According to r2SCAN molecular dynamics, one impact of a neutral 25 eV Ne atom on p(2×2)-reconstructed Si(100) (initially bare, buckled dimers) after an uptake of 13.5 F atoms nm⁻² (normal incidence aimed 0.72 Å from F and 1.81 Å from Si, these being 1.0 Å above and 0.2 Å below the top respectively, slab at 0 K) (remark: not checked against measurements; one trajectory, not a mean) has a number of the slab's bonds left broken between the atoms that remain, after relaxing of 4 and a number of new bonds in the slab between the atoms that remain, after relaxing of 4.
At the r2SCAN molecular dynamics level, one impact of a neutral 15 eV Ar atom on reconstructed adsorbate-free β-Si3N4(0001) (normally incident, offset 0.1 Å from the centre of the widest interatomic gap at the top, straight-line path 0.24 Å from the N 1.7 Å below the top and 1.54 Å from the Si 1.9 Å below the top, Ts = 0 K) (remark: not checked against measurements; one trajectory, not a mean) shows a number of substrate bonds left broken of 0.00.
At the r2SCAN molecular dynamics level, one impact of a neutral 25 eV Ar atom on hydroxylated monoclinic HfO2(001) with 7.6 bridging OH per nm² (incident along the normal, aimed at a point 0.1 Å from the highest Hf atom, on a line that passes 1.83 Å from O at the top and 1.78 Å from O 0.3 Å below the top, slab at 0 K) (remark: not checked against measurements; one trajectory, not a mean) shows a number of the slab's bonds left broken between the atoms that remain, after relaxing of 0.00.
At the r2SCAN molecular dynamics level, one impact of a neutral 50 eV Ar atom on monolayer MoS2 (impact at 55° to the surface normal on a slab at 0 K, incoming line at perpendicular distances of 1.18 and 1.53 Å from two uppermost S atoms) (remark: not checked against measurements; a longer run might end differently; one trajectory, not a mean) shows a number of substrate bonds left broken of 0.00.
According to r2SCAN molecular dynamics, one impact of a neutral 50 eV Ar atom on clean Ge(100) surface with the p(2×2) buckled-dimer reconstruction (θ = 0°, impact point 0.1 Å from the centre of the largest gap among the topmost atoms, trajectory 1.88 Å from Ge 1.6 Å beneath the top and 0.26 Å from Ge 3.0 Å beneath the top, T = 0 K) (remark: not checked against measurements; not converged with the k-mesh; one trajectory, not a mean) has a number of the slab's bonds left broken between the atoms that remain, after relaxing of 0.00.
According to r2SCAN molecular dynamics, one impact of a neutral 35 eV Ar atom on GaN(0001) surface with Cl at three-quarter coverage with respect to the top Ga layer (normal incidence (polar angle 0°), impact parameter 0.1 Å to the highest atom (Cl), 0.13 Å to Cl 2.1 Å above the top and 0.40 Å to Ga at the top, slab temperature 0 K) (remark: not checked against measurements; one trajectory, not a mean) has a number of the slab's bonds left broken between the atoms that remain, after relaxing of 3 and a number of new bonds in the slab between the atoms that remain, after relaxing of 3.